We ran HSE06 on the point defect Va(Si) in Si-I (net spin 1 μB at charge +1 and 0 μB at charge 0) (remark: the spin is unsure; may be wrong, to judge by measurements) and found that its charge-state transition level (+/0) referenced to the VBM is 0.15 eV and its charge-state transition level (+/0) under the CBM is 0.99 eV.
We ran r2SCAN+rVV10 on Pb_W in free-standing monolayer 2H-WS2 (remark: the same atoms are lower as another defect; such values missed their lab check) and found that its charge-state transition level (+/0) referenced to the VBM is 0.16 eV, its charge-state transition level (+/0) under the CBM is 1.81 eV, its absolute (+1/0) transition level (vacuum level = 0) is -5.79 eV, its charge-state transition level (0/−) referenced to the VBM is 1.07 eV, its charge-state transition level (0/−) under the CBM is 0.90 eV and its absolute (0/-1) transition level (vacuum level = 0) is -4.88 eV.
We ran PBEsol on r2SCAN geometries on one Cu atom dissolved in the fluorosilicate dielectric (SiOF) with 7% F (mean over cells' lowest sites) (remark: not checked against measurements; the glass is a bond-switching model) and found that its charge-state transition level (+/−) referenced to the VBM is 4.10 eV.
When Sc on C's site in C (Fd-3m) (in its lowest form at each charge) is calculated with r2SCAN, the charge-state transition level (0/−) referenced to the VBM is 1.61 eV, the pressure coefficient of ε(0/-1) − E_V is 4 meV/GPa and the pressure coefficient of E_C − ε(0/-1) is 1 meV/GPa.
When the point defect Ta(Al) in GaAl7N8 (Cm) (an ordered alloy, on the 4b site with 4 N neighbours at a mean 1.89 Å) is calculated with r2SCAN with HSE06 band edges (remark: spin-orbit coupling matters here, and is left out; less sure for a partly filled d or f shell; a charge may not be stable; the host's gap may be too narrow), the charge-state transition level (0/−) referenced to the VBM is 5.21 eV and the charge-state transition level (0/−) under the CBM is 0.02 eV.
When Sn on B's site beside a vacancy of N in free-standing monolayer h-BN is calculated with HSE06 (remark: such values missed their lab check), the charge-state transition level (+/0) referenced to the VBM is 0.35 eV, the absolute (+1/0) transition level (vacuum level = 0) is -6.22 eV, the charge-state transition level (0/−) referenced to the VBM is 4.64 eV and the absolute (0/-1) transition level (vacuum level = 0) is -1.93 eV.
We ran HISS on Ga on P's site in zinc-blende InP (F-43m) (net spin 0 μB at charge +4 and 1 μB at charge +3, in a metastable form at charge +3) (remark: it has rearranged away from the named sites; one charge is never the lowest (negative U); this method missed its lab check) and found that its charge-state transition level (4+/3+) referenced to the VBM is 0.52 eV and its charge-state transition level (4+/3+) under the CBM is 1.21 eV.
We ran HSE06 on the point defect Zn(i) in zincblende SiGe (an ordered alloy, net spin 0 μB at charge +2 and 1 μB at charge +1) and found that its charge-state transition level (2+/+) referenced to the VBM is 0.15 eV and its charge-state transition level (2+/+) under the CBM is 0.94 eV.
When Se_W substitutional impurity in unsupported Janus monolayer WSSe with 2H structure is calculated with r2SCAN+rVV10 + spin-orbit coupling (remark: an unsure charge correction; such values missed their lab check), the charge-state transition level (−/2−) referenced to the VBM is 2.15 eV, the charge-state transition level (−/2−) under the CBM is -0.57 eV and the absolute (-1/-2) transition level (vacuum level = 0) is -3.28 eV.
We ran r2SCAN with HSE06 band edges on Mo on Y's site in YAl3N4 (Cm) (an ordered alloy) (remark: less sure for a partly filled d or f shell; an unsure finite-size correction; the host's gap may be too narrow) and found that its charge-state transition level (3+/2+) referenced to the VBM is 1.17 eV and its charge-state transition level (3+/2+) under the CBM is 2.54 eV.
When the point defect Ti(Zr) in m-ZrO2 (in its lowest form at each charge) is calculated with HSE06 (remark: not checked against measurements), the charge-state transition level (0/−) referenced to the VBM is 3.75 eV, the pressure coefficient of ε(0/-1) − E_V is 19 meV/GPa and the pressure coefficient of E_C − ε(0/-1) is -23 meV/GPa.
We ran HSE06 on the point defect B(Si) in zircon-type HfSiO4 (in its lowest form at each charge) (remark: not checked against measurements) and found that its charge-state transition level (0/−) referenced to the VBM is 1.17 eV, its pressure coefficient of ε(0/-1) − E_V is -4 meV/GPa and its pressure coefficient of E_C − ε(0/-1) is 29 meV/GPa.
We ran HSE06 on interstitial Te inside the layer in free-standing monolayer 2H-MoTe2 (remark: such values missed their lab check) and found that its charge-state transition level (2+/+) referenced to the VBM is -0.17 eV, its charge-state transition level (2+/+) under the CBM is 1.74 eV and its absolute (+2/+1) transition level (vacuum level = 0) is -5.38 eV.
We ran r2SCAN with HSE06 band edges + a hydrogenic model with r2SCAN's band mass on interstitial Cu in wurtzite GaN (P63mc) (remark: a lower state may be missing; less sure for a partly filled d or f shell; the host's gap may be too narrow) and found that its charge-state transition level (+/0) referenced to the VBM is 3.19 eV and its charge-state transition level (+/0) under the CBM is 0.03 eV.
When the point defect Va(Sc) in cubic Sc2O3 (Ia-3) (in its lowest form at each charge) is calculated with r2SCAN (remark: its two charges lie on unlike sites or axes; not checked against measurements), the charge-state transition level (0/3−) referenced to the VBM is 0.96 eV, the pressure coefficient of ε(0/-3) − E_V is 13 meV/GPa and the pressure coefficient of E_C − ε(0/-3) is -5 meV/GPa.
When the point defect Ag(Hf) in m-HfO2 (net spin 1 μB at charge -2 and 0 μB at charge -3) is calculated with HSE06, the charge-state transition level (2−/3−) referenced to the VBM is 2.98 eV and the charge-state transition level (2−/3−) under the CBM is 2.74 eV.
When the point defect Au(Si) in 4H-SiC (on the hexagonal site of Si, net spin 2 μB at charge -1 and 1 μB at charge -2) is calculated with HSE06, the charge-state transition level (−/2−) referenced to the VBM is 2.13 eV and the charge-state transition level (−/2−) under the CBM is 1.01 eV.
When Mg on Sn's site in free-standing monolayer 1T-SnS2 is calculated with r2SCAN+rVV10 + spin-orbit coupling (remark: one charge is never the lowest in HSE06 (negative U); such values missed their lab check), the charge-state transition level (0/−) referenced to the VBM is 1.54 eV, the charge-state transition level (0/−) under the CBM is 0.42 eV, the absolute (0/-1) transition level (vacuum level = 0) is -5.57 eV, the charge-state transition level (−/2−) referenced to the VBM is 1.28 eV, the charge-state transition level (−/2−) under the CBM is 0.68 eV and the absolute (-1/-2) transition level (vacuum level = 0) is -5.83 eV.
We ran r2SCAN with HSE06 band edges on As on O's site in alpha-quartz GeO2 (P3121) (remark: the host's gap may be too narrow; this method missed its lab check) and found that its charge-state transition level (+/0) referenced to the VBM is 3.12 eV, its charge-state transition level (+/0) under the CBM is 2.36 eV, its charge-state transition level (0/−) referenced to the VBM is 4.37 eV and its charge-state transition level (0/−) under the CBM is 1.12 eV.
When substitutional N at the O site in amorphous Ga2O3 (at an O site originally bonded to Ga at 1.86 Å, Ga at 1.94 Å, Ga at 2.05 Å, Ga at 2.08 Å) is calculated with HSE06 (remark: a learned potential made the glass; not checked against measurements, and a related check on crystals missed; one site in one model), the charge-state transition level (+/−) referenced to the VBM is 2.25 eV.
We ran r2SCAN+rVV10 on r2SCAN geometries on interstitial Mo in amorphous Si4O5N2 (mean over cells' lowest sites) (remark: not checked against measurements; a learned potential made the glass) and found that its charge-state transition level (2+/+) referenced to the VBM is 1.28 eV and its charge-state transition level (+/0) referenced to the VBM is 1.70 eV.
When the point defect Os(Si) in beta-Si3N4 (net spin 0 μB at charge -2 and 1 μB at charge -3) is calculated with DD-r2SCAN (remark: one charge is never the lowest (negative U); the spin is unsure), the charge-state transition level (2−/3−) referenced to the VBM is 4.63 eV and the charge-state transition level (2−/3−) under the CBM is 2.32 eV.
When interstitial Cr in ZnInGaO4 (R3m) is calculated with r2SCAN with HSE06 band edges (remark: a lower state may be missing; less sure for a partly filled d or f shell; an unsure finite-size correction; the host's gap may be too narrow; the guest may have taken a host atom's site), the charge-state transition level (4+/3+) referenced to the VBM is 1.17 eV and the charge-state transition level (4+/3+) under the CBM is 1.86 eV.
When the point defect Va(N) in 2H-AlN (net spin 0 μB at charge +1 and 1 μB at charge 0) is calculated with r2SCAN (remark: this method missed its lab check), the charge-state transition level (+/0) referenced to the VBM is 3.61 eV and the charge-state transition level (+/0) under the CBM is 1.29 eV.
We ran r2SCAN with HSE06 band edges on interstitial Ta in Si2ON2 (Cmc21) (remark: a lower state may be missing; spin-orbit coupling matters here, and is left out; less sure for a partly filled d or f shell; an unsure finite-size correction; the host's gap may be too narrow) and found that its charge-state transition level (3+/2+) referenced to the VBM is 2.06 eV, its charge-state transition level (3+/2+) under the CBM is 4.56 eV, its charge-state transition level (2+/0) referenced to the VBM is 3.51 eV, its charge-state transition level (2+/0) under the CBM is 3.11 eV, its charge-state transition level (2−/3−) referenced to the VBM is 5.89 eV and its charge-state transition level (2−/3−) under the CBM is 0.72 eV.
We ran r2SCAN with HSE06 band edges + a hydrogenic model with r2SCAN's band mass on the point defect La(Zn) in zincblende ZnSe (F-43m) (remark: less sure for a partly filled d or f shell; the host's gap may be too narrow; this method missed its lab check) and found that its charge-state transition level (+/0) referenced to the VBM is 2.40 eV and its charge-state transition level (+/0) under the CBM is 0.02 eV.
We ran HSE06 on the point defect Zr(Al) in zincblende AlSb (remark: spin-orbit coupling matters here, and is left out; less sure for a partly filled d or f shell; this method missed its lab check) and found that its charge-state transition level (+/0) referenced to the VBM is 0.80 eV, its charge-state transition level (+/0) under the CBM is 0.96 eV, its charge-state transition level (0/−) referenced to the VBM is 1.38 eV and its charge-state transition level (0/−) under the CBM is 0.38 eV.
When Fe_Mo with adjacent adsorbed H in monolayer 2H-MoS2 without substrate is calculated with dielectric-dependent range-separated hybrid r2SCAN (remark: such values missed their lab check), the charge-state transition level (0/−) referenced to the VBM is 1.79 eV, the charge-state transition level (0/−) under the CBM is 0.96 eV, the absolute (0/-1) transition level (vacuum level = 0) is -4.87 eV, the charge-state transition level (−/2−) referenced to the VBM is 3.10 eV, the charge-state transition level (−/2−) under the CBM is -0.35 eV and the absolute (-1/-2) transition level (vacuum level = 0) is -3.56 eV.
We ran r2SCAN with HSE06 band edges on the point defect Au(i) in rutile SnO2 (P4_2/mnm) (remark: a lower state may be missing; spin-orbit coupling matters here, and is left out; less sure for a partly filled d or f shell; the host's gap may be too narrow) and found that its charge-state transition level (2+/+) referenced to the VBM is 1.61 eV and its charge-state transition level (2+/+) under the CBM is 1.24 eV.
We ran rev-vdW-DF2 on S site substituted by O2 in free-standing 2D 1T-HfS2 (remark: the same atoms are lower as another defect; such values missed their lab check) and found that its charge-state transition level (2+/0) referenced to the VBM is -0.51 eV, its charge-state transition level (2+/0) under the CBM is 1.73 eV and its absolute (+2/0) transition level (vacuum level = 0) is -7.03 eV.
When interstitial Mn in amorphous SiO2 (mean over cells' lowest sites) is calculated with PBEsol on r2SCAN geometries (remark: not checked against measurements; a learned potential made the glass; inside a band), the charge-state transition level (3+/2+) referenced to the VBM is -1.05 eV.
We ran HSE06 + a hydrogenic model with r2SCAN's band mass on the point defect I(As) in zincblende GaAs (remark: spin-orbit coupling matters here, and is left out) and found that its charge-state transition level (2+/+) referenced to the VBM is 1.33 eV, its charge-state transition level (2+/+) under the CBM is 0.02 eV, its charge-state transition level (+/0) referenced to the VBM is 1.36 eV and its charge-state transition level (+/0) under the CBM is 0.00 eV.